First-principles data

1. orthorhombic CaFe<sub>2</sub>P<sub>2</sub>O<sub>9</sub>H (Pbam): r2SCAN+U largest site-resolved magnetic moment 3.99 Bohr magnetons, net magnetization 0.00 T, min(E<sub>non</sub>-FM) − E<sub>FM</sub> -36 meV per magnetic atom
2. rhombohedral Sn<sub>8</sub>Ti<sub>13</sub>N<sub>7</sub> (R3m): r2SCAN V/N 15.0 Å³ per atom